Crystal  Symmetry  Method  Result
La2Cu2Sn  Cmmm  r2SCAN  real part ε_1 of the complex permittivity for 633 nm light 1.2; imaginary part of the dielectric function at 633 nm 16
Pt6InGa  P4/mmm  r2SCAN  electronic density of states at the Fermi level N(E_F) 0.76 per eV per atom